Simulation summary

Within LAK, the (11-20) surface of alpha-GeTe (R3m) (10.4 Å film) is found to have an electron affinity of 4.03 eV. When GeTe (R3m) is measured, the electron affinity is 4.2 eV (2e+20 carriers per cm³, from Al-Al2O3-GeTe junction, tunnelling). Within PBE0@PBE, a neutral missing Sn atom (site 1 of 2) in NaBiSn2O6 (R3) (calculated in a cell of 30 atoms) (remark: doubtful) is found to have a calculated widest gap in the density of states around EF of 2.066 eV. A nanosheet of 1T-hafnium disulfide (2-layer-thick film) was studied in LAK, where its valence band maximum below the vacuum level equals 6.81 eV. Within MACE-MPA-0+D3(BJ) (machine-learned potential), ScIn3Ga2Al2O12 (R3) is found to have an average volume per atom of 10.7 Å³ per atom. The (10-10) surface plane of ordered Hf0.5Zr0.5C (R-3m) (slab thickness = 5.7 Å) was studied in PBEsol, where its E_surf equals 4.03 J/m2. ordered LaPdPtGa1.5Al1.5 (P-3m1) was studied in revTPSS (remark: doubtful: it includes the strain energy of another functional's geometry), where its ΔEf equals -0.87 eV atom⁻¹. Within PET-OMat-S (machine-learned potential), a neutral missing Au atom in δ-AuSn (32-atom cell, Sn-rich growth conditions) is found to have an energy of formation of 0.36 eV. Within PET-OMat-S (machine-learned potential), a Ba-for-La substitution (site 1 of 3) in Cs3La3Si2I4 (Cc) (1-in-6 replacement) is found to have an energy of substitution of -0.14 eV. AlIn5P3As3 (Cm) was studied in PET-OMat-S (machine-learned potential), where its incompressibility equals 56 GPa. Within LDA, PdAs2 (Pa-3) is found to have a DOS within ~0.4 eV of EF of 0.270 states/eV per atom. Within r²SCAN, the (100) surface plane of BaFe2P2O8 (P-1) (slab thickness = 4.0 Å) is found to have an electron affinity of 3.53 eV. A neutral Sn-on-Te antisite (next to 5 Pb and 1 Sn) in Pb4SnTe5 (C2/m) (30 atoms per supercell, pure elements as reference) was studied in PET-OMat-S (machine-learned potential), where its energy of formation equals 1.78 eV. Within PBEsol, LiAg2Ga (Fm-3m) is found to have an average volume per atom of 15.3 Å³ per atom. YAlO3 (R-3c) was studied in HSE06@PBE, where its calculated electronic band gap equals 6.97 eV. The (11-20) surface plane of ScInAlN3 (P3m1) (slab thickness = 7.8 Å) was studied in PBEsol, where its E_surf equals 2.27 J/m2. A nanosheet of In6Te3Se2S was studied in PBE (remark: doubtful), where its valence band maximum below the vacuum level equals 5.58 eV. Within PBE, a sheet of 1T-PtSe2 (P-3m1) (5 layers) is found to have a work function Φ of 4.71 eV. Sb substituting for S (next to 1 Mg and 3 Zn) in Mg2CdZnS4 (R3m) (1 in 16) was studied in MS2 (remark: doubtful: the moment doesn't fit the electron count, so bands are partly filled on this k-mesh), where its total magnetic moment per cell equals 0.768 μ_B and its largest atomic spin magnetic moment equals 0.191 μ_B. An Au-for-Ni substitution in MnP-type nickel monosilicide (x_Au = 25%) was studied in PBE, where its lattice parameter along the a axis equals 5.267 Å, its b lattice parameter equals 3.502 Å, its lattice parameter c equals 5.849 Å, its mean dopant–neighbour distance over the 10 closest atoms equals 2.658 Å and its ΔV_atom/V_atom equals 10.31 %. Within PBEsol, the (100) surface of SiGeO4 (P21) (4.4 Å film) (remark: doubtful: it includes the strain energy of another functional's geometry) is found to have an E_surf of 0.49 J/m2. ZnGePAs (R3m) was studied in PBE, where its calculated electronic band gap equals 0.00 eV. Within PBE, the (111) surface plane of triiron silicide (Fe3Si) (Pm-3m) (slab thickness = 6.2 Å) is found to have a calculated electronic band gap of 0.00 eV. Experiment gives bulk Fe3Si (Fm-3m) a band gap of 0 eV (metallic, no gap). Within r²SCAN, the (11-20) surface plane of InGaNSb (R3m) (slab thickness = 5.8 Å) is found to have an electron affinity of 4.74 eV. Within r²SCAN, the (010) surface plane of ordered Hf0.5Ti0.5N (Pmmn) (slab thickness = 4.4 Å) is found to have a DOS within ~0.2 eV of EF of 0.432 states/eV per atom. A nanosheet of Hf2TiSe6 (C2/m) (1-layer slab) was studied in optB88-vdW, where its electron affinity equals 5.47 eV. A Se-for-Cl substitution (next to 1 Ca and 2 Mg) in CaMgCl4 (C2/m) (1-in-24 replacement) was studied in LDA, where its total magnetic moment per cell equals 1 μ_B and its largest atomic spin magnetic moment equals 0.702 μ_B. Within mBJ, ilmenite-type MnGeO3 (R-3) is found to have a calculated widest gap in the density of states around EF of 3.020 eV and a calculated E_LUMO − E_HOMO of 3.020 eV. The (11-20) surface of β-NaS (P63/mmc) (6.8 Å film) was studied in PBE, where its E_surf equals 0.39 J/m2. The (100) surface plane of η2-AlCu (C2/m) (slab thickness = 3.9 Å) was studied in PBEsol, where its average nearest-neighbor distance ⟨dNN⟩ equals 2.421 Å, its film thickness measured between the outermost atomic centers equals 2.544 Å and its shortest interatomic distance d_min equals 2.412 Å. Within PET-MAD-S 1.6 (machine-learned potential), Zr2TiNbN4 (C2/m) is found to have a lowest optical phonon frequency at Γ (imaginary shown as negative) of -71.61 cm-1. Within HSE06@PBE, the (11-20) surface plane of ordered ZnS0.25Se0.5Te0.25 (P3m1) (slab thickness = 6.0 Å) is found to have a calculated Eg (direct) of 3.073 eV. A neutral missing O atom (3-fold site) in ordered Sn0.5Si0.5O2 (P-42_1m) (calculated in a cell of 24 atoms) was studied in LDA, where its calculated widest gap in the density of states around EF equals 1.663 eV and its calculated E_LUMO − E_HOMO equals 1.663 eV.